Calculated properties

Formula	Case	Theory	Remark	Size of the vacuum-level shift from one face to the other [eV]	Ionization energy shift with respect to the bare film (referenced to the bulk band edge, average of both faces) [eV]
free-standing (100) slab of antipolar orthorhombic (Pbca) HfO2 with 6 cation layers	1 adsorbed HF per face per 26 Å² surface unit cell, indices based on a 10.0 × 5.2 × 5.0 Å unit cell	r2SCAN+rVV10	not checked against measurements; sensitive to the arrangement of H	0.00	0.43